DFT results

GeTi2O6 in C2 by DFT (PBE) (remark: doubtful) → hole mass (harmonic mean over directions) 2.622 m_e
NaI in Fm-3m, -1.5% uniaxial strain along [111] by DFT (PBEsol) → hole mass (harmonic mean over directions) 0.767 m_e, energy relative to the unstrained cell 0.460 meV/atom, uniaxial stress, positive in tension -0.260 GPa
ordered Ta1.5Nb0.5O5 in Pm, pressure: 15 GPa by DFT (PBEsol) → hole mass (harmonic mean over directions) 1.884 m_e
GaB7N8 in Imm2, pressure: 1 GPa by r2SCAN+D3(BJ) → hole mass (harmonic mean over directions) 0.783 m_e
GaScO3 in R3m by r2SCAN meta-GGA → hole mass (harmonic mean over directions) 0.730 m_e
ordered Al1.5Ga0.5O3 in R-3 by DFT (PBEsol) → hole mass (harmonic mean over directions) 1.843 m_e
Ca3VO4 in Pm-3m by DFT (PBE) → hole mass (harmonic mean over directions) 3.406 m_e, largest spin moment on one atom 2.931 μB
YInAl2N4 in R3m by DFT (PBEsol) → hole mass (harmonic mean over directions) 0.651 m_e